Computed values

## tetragonal strontium titanium trioxide, point defect Pd_Ti, charge -2, spin 1, about Ci symmetry, nucleus: Ti with 6 O at 1.80 to 2.02 Å, 3.9 Å from the atom with the most spin, mean of 4 alike
r2SCAN on HSE06 geometries results
remark: not checked against measurements; some of the distortion may be the host's own
⁴⁷Ti QCC: -27.5 MHz

## 4H-carborundum (#186), Ti_Si–Oᵢ center, 4H polytype, charge -1, spin 1/2, on the quasi-cubic site of Si, about Cs symmetry, nucleus: Ti with 1 O at 1.95 Å and 4 C at 2.03 to 2.08 Å, part of the defect and with the most spin
PBEsol on HSE06 geometries results
remark: not checked against measurements; this charge is never the stable one; sensitive to the k-mesh
⁴⁷Ti QCC: 32.1 MHz

## rutile TiO2 (P42/mnm), Ag on Ti's site, charge -2, spin 1/2, about C2h symmetry, nucleus: Ti with 6 O at 1.87 to 2.05 Å, 3.49 Å from the atom with the most spin, mean of 2 alike
HSE06 results
remark: not checked against measurements
⁴⁷Ti QCC: -14.7 MHz
EFG asymmetry (V_xx − V_yy)/V_zz: 0.82

## hafnon (hafnium(IV) silicate), Ti_Hf–Y_Hf center, charge 0, spin 1/2, about C1 symmetry, nucleus: Ti with 8 O at 1.96 to 2.57 Å, part of the defect, 2.18 Å from the atom with the most spin
r2SCAN on HSE06 geometries results
remark: not checked against measurements
⁴⁷Ti QCC: 31.1 MHz

## baddeleyite-type hafnium(IV) oxide, Ti_Hf–Zr_Hf center, charge -2, spin 1, about C1 symmetry, nucleus: Ti with 7 O at 2.14 to 2.34 Å, part of the defect and with the most spin
DD-PBE0 on HSE06 geometries results
remark: not checked against measurements
⁴⁷Ti QCC: -20.8 MHz